First-principles data

formula	symmetry	functional	result	measured
Ag2B4O7	#2	r2SCAN	E_above_hull 10 meV per atom; crystal binding energy relative to isolated atoms 5.90 eV atom⁻¹; ρ_calc 4.51 g/cm3	-
Y2Zn12Ga5	#166	r2SCAN	reflectance at 450 nm 72 %; reflectance at 550 nm 67 %; reflectance at 633 nm 68 %; reflectance at 650 nm 68 %	-
Y2SiO4S	#57	r2SCAN shifted to the HSE06 gap	n (E ∥ a, λ = 589 nm) 2.10; refractive index n along [010] at λ = 589 nm 2.11; refractive index at 589 nm for light polarized along c 2.10	-
cesium pentafluorotellurate(IV) (CsTeF5)	#62	r2SCAN shifted to the HSE06 gap	n (E ∥ a, λ = 589 nm) 1.50; refractive index n along [010] at λ = 589 nm 1.58; refractive index at 589 nm for light polarized along c 1.57	-
CuPdZr2F11	#12	r2SCAN	μ_0M 0.11 T; spin polarization at E_F -100 %	-
Sc2NiGa	#123	r2SCAN	average volume per atom 17.1 Å^3/atom	-
LaAg2F6	C2/m	r2SCAN	heat of formation -2.62 eV atom⁻¹	-
CaNi2O4	#141	r2SCAN+U	magnitude of the Ni quadrupole coupling constant 5.36 MHz; highest pure quadrupole resonance frequency of nickel 3.03 MHz; zz component of the O electric-field-gradient tensor in its principal axis system -9.06 ×10²¹ V/m²; (V_xx − V_yy)/V_zz at the O site 0.13; magnitude of the O quadrupole coupling constant 5.61 MHz; highest pure quadrupole resonance frequency of oxygen 1.68 MHz	-
Rb2MnCl4F2	#139	HSE06	max abs(m) in Mn atomic spheres 2.70 μ_B	-
ScRhAu2	I4/mmm	r2SCAN	reflectance at 450 nm 50 %; reflectance at 550 nm 53 %; reflectance at 633 nm 50 %; reflectance at 650 nm 50 %	-
Y5As4S	Immm	r2SCAN	interband ε_2 at 3 eV 8.8; interband ε_2 at 5 eV 8.7	-
ordered In0.5Al0.5Se	#15	r2SCAN+rVV10	n(In 5s) per atom summed over filled states 1.7; mean energy of the filled indium 5s states measured from the valence band edge -3.43 eV; n(In 5p) per atom summed over filled states 1.1; n(Al 3p) per atom summed over filled states 1.7; n(Se 4p) per atom summed over filled states 4.6; mean energy of the filled selenium 4p states measured from the valence band edge -3.02 eV	-
AuScO2	#166	r2SCAN	elastic stiffness constant C11 216 GPa; elastic stiffness constant C12 75.5 GPa; elastic stiffness constant C13 113 GPa; elastic stiffness constant C33 382 GPa; elastic stiffness constant C44 17.8 GPa; elastic stiffness constant C14 1.1 GPa	-
Y3Ge5	#190	r2SCAN	resistivity–mean free path product along the worst axis 39.4 ×10⁻¹⁶ Ω m²	-
C6H6BrCdNO3	#2	r2SCAN+rVV10	zz component of the N electric-field-gradient tensor in its principal axis system -6.87 ×10²¹ V/m²; (V_xx − V_yy)/V_zz at the N site 0.17; magnitude of the N quadrupole coupling constant 3.40 MHz; highest pure quadrupole resonance frequency of nitrogen 2.69 MHz; zz component of the Cd electric-field-gradient tensor in its principal axis system -4.72 ×10²¹ V/m²; (V_xx − V_yy)/V_zz at the Cd site 0.57	-
Ta2FeRh9	#123	r2SCAN	shortest Fe–Rh bond length 2.69 angstrom; nearest-neighbour spacing d(Rh–Rh) 2.69 angstrom; shortest Ta–Rh bond length 2.70 angstrom	-
YIn2IO8	#65	r2SCAN	heat of formation -1.66 eV atom⁻¹	-
Sc2MgMnC	#123	r2SCAN	resistivity–mean free path product along the worst axis 25.9 ×10⁻¹⁶ Ω m²	-
BaMnGa2Ge	#123	r2SCAN	n(Ba 5p) per atom summed over filled states 5.9; centroid of the occupied Ba 5p PDOS (E_F = 0) -13.74 eV; n(Mn 3d) per atom summed over filled states 5.9; centroid of the occupied Mn 3d PDOS (E_F = 0) -2.66 eV; n(Ga 4s) per atom summed over filled states 1.4; centroid of the occupied Ga 4s PDOS (E_F = 0) -6.23 eV	-
Mg3Pd2PtZn3	#189	r2SCAN	magnitude of the Pd quadrupole coupling constant 80.5 MHz; highest pure quadrupole resonance frequency of palladium 24.2 MHz; zz component of the Zn electric-field-gradient tensor in its principal axis system -2.28 ×10²¹ V/m²; (V_xx − V_yy)/V_zz at the Zn site 0.96; magnitude of the Zn quadrupole coupling constant 6.72 MHz; highest pure quadrupole resonance frequency of zinc 1.79 MHz	-
Sc6SnSi2Se3	#12	r2SCAN	unscreened plasma frequency 2.38 eV; rms electron group velocity at E_F 4.52 ×10⁵ m/s; bulk resistivity × electron mean free path 43.6 ×10⁻¹⁶ Ω m²; ħω_p,min 2.04 eV; maximum Drude plasma frequency 2.72 eV; ρλ along the most favorable axis 37.4 ×10⁻¹⁶ Ω m²	-
ordered Zr2In0.5Al0.5	#12	r2SCAN	elastic stiffness constant C44 67.8 GPa; elastic stiffness constant C55 59.7 GPa; elastic stiffness constant C66 57.0 GPa; elastic stiffness constant C15 -33.0 GPa; elastic stiffness constant C25 -6.4 GPa; elastic stiffness constant C35 28.9 GPa	-
CaY2Au2	P4/mbm	r2SCAN	reflectance at 450 nm 53 %; reflectance at 550 nm 63 %; reflectance at 633 nm 64 %; reflectance at 650 nm 64 %	-
zinc selenide (ZnSe)	#186	r2SCAN	in-plane (ab) hole effective mass 0.98 m_e; effective mass of holes in the c direction 1.3 m_e	ZnSe (F-43m): hole mass 0.6 m_e (density-of-states)
EuRhIn	#62	r2SCAN	zz component of the In electric-field-gradient tensor in its principal axis system -6.51 ×10²¹ V/m²; (V_xx − V_yy)/V_zz at the In site 0.18; magnitude of the In quadrupole coupling constant 122 MHz; highest pure quadrupole resonance frequency of indium 20.2 MHz	-
Ru3AlSi2	#123	r2SCAN	average volume per atom 12.6 Å^3/atom	-
Ta2Nb5Al	#139	r2SCAN	real part of the dielectric constant at a wavelength of 633 nm -14; imaginary permittivity ε″ at 633 nm 21	-
HfIr6Ga5	#71	r2SCAN	interband ε_2 at 3 eV 15; interband ε_2 at 5 eV 10	-
Rh2MnAl	#225	r2SCAN	σ_abs/V for a small spherical nanoparticle in water at λ = 400–700 nm 15 μm²/μm³; σ_abs/V for a small spherical nanoparticle in water at λ = 700–1350 nm 5.4 μm²/μm³	-
C6H7ClO3	#62	r2SCAN+rVV10	electron DOS effective mass 7.9 m_e; N_c at 300 K 5.6e+20 cm^-3; energy offset of the second conduction band from the first 0.00 eV; hole effective mass 11 m_e; valence-band density-of-states effective mass 13 m_e; hole effective density of states (Nv) at 300 K 1.1e+21 cm^-3	-
Ti3O3N2	#8	r2SCAN	mean atoms-in-molecules (AIM) charge on Ti 2.23 e; mean atoms-in-molecules (AIM) charge on O -1.22 e; mean atoms-in-molecules (AIM) charge on N -1.51 e	-
Ca6Rh2Ag	#71	r2SCAN	total magnetic moment per atom 0.06 μB/atom	-